{"formula": "alpha-MgH₂", "xc": "GGA-PBEsol", "elastic constant C33 [GPa]": 132.0, "elastic constant C44 [GPa]": 36.46, "Poisson's ratio (Hill average)": 0.239, "longitudinal speed of sound in a polycrystal [km/s]": 8.092, "transverse speed of sound in a polycrystal [km/s]": 4.741, "elastic Debye temperature [K]": 725.9}
{"formula": "SrAg₂Si₂", "sg": "I4/mmm", "xc": "GGA-PBEsol", "elastic constant C33 [GPa]": 149.0, "elastic constant C44 [GPa]": 55.77, "Poisson's ratio (Hill average)": 0.263, "longitudinal speed of sound in a polycrystal [km/s]": 4.911, "transverse speed of sound in a polycrystal [km/s]": 2.787, "elastic Debye temperature [K]": 342.4}
{"formula": "ordered Mg₀.₅Zn₀.₅O", "sg": "R3̄m", "case": "biaxial ε∥ = +4.5%, (0001) plane", "xc": "GGA-PBEsol", "elastic constant C33 [GPa]": 249.1, "elastic constant C44 [GPa]": 63.16, "energy relative to the unstrained cell [meV/atom]": 37.62, "mean in-plane stress, positive in tension [GPa]": 13.86, "Poisson's ratio (Hill average)": 0.296, "longitudinal speed of sound in a polycrystal [km/s]": 6.543}
{"formula": "PtAl4", "sg": "I4/mmm", "xc": "r²SCAN", "elastic constant C33 [GPa]": 224.1, "elastic constant C44 [GPa]": 57.25, "Drude plasma energy (mean over directions) [eV]": 7.396, "Drude plasma energy (in the basal plane) [eV]": 8.113, "resistivity times mean free path, ρλ (mean over directions) [10⁻¹⁶ Ω m²]": 9.908, "resistivity times mean free path, ρλ (in the basal plane) [10⁻¹⁶ Ω m²]": 8.247}
{"formula": "ordered In₀.₅Ga₀.₅N", "sg": "P4̄m2", "xc": "GGA-PBEsol", "elastic constant C33 [GPa]": 219.4, "elastic constant C44 [GPa]": 103.8, "Poisson's ratio (Hill average)": 0.300, "Vickers hardness (empirical estimate) [GPa]": 11.04, "longitudinal speed of sound in a polycrystal [km/s]": 6.215, "transverse speed of sound in a polycrystal [km/s]": 3.324}
{"formula": "Ti₄CN₃", "sg": "P4/mmm", "xc": "GGA-PBEsol", "elastic constant C33 [GPa]": 627.7, "elastic constant C44 [GPa]": 185.0, "Poisson's ratio (Hill average)": 0.212, "longitudinal speed of sound in a polycrystal [km/s]": 10.27, "transverse speed of sound in a polycrystal [km/s]": 6.207, "elastic Debye temperature [K]": 966.8}
{"formula": "Ga₂AlBN₄", "sg": "P4̄2m", "case": "biaxial ε∥ = +1.5%, (001) plane", "xc": "GGA-PBEsol", "elastic constant C33 [GPa]": 300.1, "elastic constant C44 [GPa]": 184.7, "energy relative to the unstrained cell [meV/atom]": 4.261, "mean in-plane stress, positive in tension [GPa]": 4.978, "Poisson's ratio (Hill average)": 0.234, "longitudinal speed of sound in a polycrystal [km/s]": 8.916}
{"formula": "NiS", "sg": "P6₃/mmc", "case": "keeping the NiSe lattice", "xc": "GGA-PBEsol", "elastic constant C33 [GPa]": 159.3, "elastic constant C44 [GPa]": -7.81}